At the DFT (LDA) level, NbIr2 in Cmcm shows an average DOS within approximately ±0.2 eV of the Fermi level of 0.770 states/eV per atom.
According to HSE03, Fe3SnAl2 in P4/mmm has an average DOS within approximately ±0.2 eV of the Fermi level of 0.290 states/eV per atom, a spin polarization ratio near the Fermi energy of 11.93 % and a highest spin magnetic moment among all atomic sites of 2.888 μB.
At the LDA+SOC level, Pd2Au in Immm shows an average DOS within approximately ±0.2 eV of the Fermi level of 1.381 states/eV per atom and a mean Fermi velocity ⟨vF⟩ of 2.785 10⁵ m/s.
At the optB88-vdW level, Ti4Co3Cu in Pmmm shows an average DOS within approximately ±0.2 eV of the Fermi level of 1.116 states/eV per atom, a spin polarization ratio near the Fermi energy of 19.16 % and a highest spin magnetic moment among all atomic sites of 0.665 μB.
According to BLYP, Si4GePt3 in R3 has an average DOS within approximately ±0.2 eV of the Fermi level of 0.285 states/eV per atom.
According to DFT (r2SCAN), CdZr3N4 in I4/mmm has an average DOS within approximately ±0.2 eV of the Fermi level of 0.258 states/eV per atom.
At the DFT (PBEsol) level, fluorite-type CoSi2 in Fm-3m shows an average DOS within approximately ±0.2 eV of the Fermi level of 0.343 states/eV per atom, a mean Fermi velocity ⟨vF⟩ of 7.513 10⁵ m/s, a free-carrier plasma energy averaged over all directions of 6.445 eV and a product of resistivity and electron mean free path, averaged over directions of 9.284 10⁻¹⁶ Ω m². In the lab, it shows a plasma energy of 5.8 eV (optical).
According to revTPSS, SnRuGe in F-43m has an average DOS within approximately ±0.2 eV of the Fermi level of 0.776 states/eV per atom and a mean Fermi velocity ⟨vF⟩ of 4.883 10⁵ m/s.